Simulation summary

Within HSE, a defect pair of a B antisite on the N site and O at the N position in h-BN (at the measured lattice, charge 0, spin 1/2, about C1 symmetry, nucleus: B with 1 N at 1.42 Å, 1 O at 1.53 Å and 1 B at 1.55 Å, 1.55 Å from the atom with the most spin) (remark: in a test radical the isotropic part was over 25% off the all-electron value) is found to have an isotropic ¹¹B hyperfine coupling a of -9.77 MHz and an axial ¹¹B hyperfine coupling b (A∥ = a + 2b) of 9.93 MHz.